InAs (F-43m, no. 216), [100] tensile test at a constant confining pressure of 4 GPa, other stresses relaxed, stress and strain measured from the hydrostatically compressed state; r2SCAN (remark: past the first instability in r2SCAN); In-As bond length (most elongated bond of this type) under a tensile strain of 22.5% 2.695 Å; In-As bond length (most elongated bond of this type) under a tensile strain of 25% 2.712 Å; In-As bond length (most elongated bond of this type) under a tensile strain of 27.5% 2.727 Å; In-As bond length (most elongated bond of this type) under a tensile strain of 30% 2.740 Å; In-As bond length (most elongated bond of this type) under a tensile strain of 32.5% 2.753 Å; In-As bond length (most elongated bond of this type) under a tensile strain of 35% 2.760 Å